DFT results

cyclo-C(CHC)CHCHCHCHCH adsorbed on Ru(0001) by r2SCAN+rVV10//rev-vdW-DF2 (remark: the same calculation in rev-vdW-DF2 missed its lab check) => ΔE_form (ref. CH4(g) and H2(g)) 6.70 eV
C_Se in free-standing monolayer GaSe by DFT-HSE06 (remark: not checked against measurements) => formation energy when neutral (from graphite and solid Se) 4.44 eV
clean GaN(10-10) surface with an adsorbed Au_6 cluster, unreacted with the surface by HSE06+D3(BJ)//r2SCAN+rVV10 (remark: the same calculation in r2SCAN+rVV10 missed its lab check; a larger cell may hold a lower, longer shape) => energy of the heaped or upright form less the flat-lying form -0.04 eV
H interstitial in amorphous In-Ga-Zn-O (In:Ga:Zn = 10:1:1), 177-atom sample no. 1, Fermi level at the conduction band minimum, against ½H2 by DFT-HSE06 (remark: a learned potential made the glass; not checked against measurements; includes a lasting rearrangement of the glass) => defect formation energy at the lowest-energy site (q = -1, OH beside two trapped electrons) 0.36 eV
clean C54-TiSi2(001) slab, Hf atom (bonded to 3 N and 2 C, and to 2 Si of the surface) of intact adsorbed HfCp(NMe2)3, coverage 0.64 per nm² by PBEsol ΔSCF on r2SCAN+rVV10 geometries (remark: its lab check passed, but had no case like this; the thin slab distorts; the surface is metastable, as it has a lower form; partly dissociated, with a bond stretched by over 18%; its calibration, in a metal, may not carry over; less sure for a transition metal in a compound) => binding energy Eb of the hafnium 4f7/2 level with respect to the Fermi energy after calibration to one experimental line 15.35 eV
gas-phase electron–FeH2 collision process yielding the FeH⁺ fragment ion, a neutral H atom and 2 free electrons by CCSD(T)//ωB97X-D3(BJ) (remark: not checked against measurements) => reaction threshold energy from thermochemistry at 0 K 10.40 eV
cubic AlCo (Pm-3m, no. 221), isolated 2.96 nm thick (100) slab, 21 atomic layers, both faces Al-terminated by RPBE on rescaled PBEsol geometries (remark: this method missed its lab check on elements' work functions) => electron work function 3.57 eV
pristine copper (111) substrate, Cl atom (bonded to 3 Cu of the surface) of reacted MoOCl4 (split into Cl3MoO (on Cu) and Cl (on Cu)), coverage 1.14 per nm² by r2SCAN+rVV10 (remark: other products may be lower) => closest Cl–Cu contact distance to the surface 2.31 Å, longest adsorbate–surface Cl–Cu bond 2.40 Å, height relative to the topmost heavy atom of the surface before adsorption 1.9 Å